First-principles data

Calculations on Ir(100) with adsorbed CHCHCC(O)CH₂CH₂CC with rev-vdW-DF2 yield a shortest interfacial C–Ir bond, adsorbate C to surface Ir of 1.96 Å, a shortest interfacial O–Ir bond, adsorbate O to surface Ir of 2.18 Å, a longest carbon-carbon bond length in the adsorbate of 1.54 Å and a d(C–O) in the adsorbate of 1.35 Å.